| Crystal | Space group | System | Functional | Result |
|---|---|---|---|---|
| ZnSn(BO3)2 | R-3 | (0001) surface | r²SCAN+rVV10 | ionization energy 6.49 eV |
| Be₂Si₂As₃P | C2 | Ge(As) | r²SCAN, against HSE06's band edges | defect's deepest level, from the nearer band edge 0.28 eV; defect's acceptor level, above the valence-band top 0.28 eV; defect's classical barrier to capture 3.88 eV; peak energy of the acceptor's emission 1.23 eV |
| BiCd2AlO6 | P21/c | (010) surface | r²SCAN+rVV10 | surface energy 1.50 J/m2 |
| 1T-hafnium diselenide | P3̄m1 | - | r²SCAN+rVV10 | barrier to sliding 2.48 meV/Å²; barrier to sliding, at the harder gap if there are two 2.48 meV/Å² |
| Y₄N₂Te₂S | C2/m | - | r2SCAN | bulk modulus 68 GPa |
| Na-La-Sn compound NaLaSn | P6₃/mmc | - | r2SCAN | volume 30.6 Å³/atom |
| Zn₂Mn₂Nb₂O₉ (zinc manganese niobium oxide) | P3̄c1 | - | r2SCAN | density 5.64 g/cm³; energy above competing phases 41 meV/atom; cohesive energy 5.50 eV/atom |
| Sc-Zr compound ScZr₃ | Pm3̄m | - | r2SCAN | volume 23.4 Å³/atom |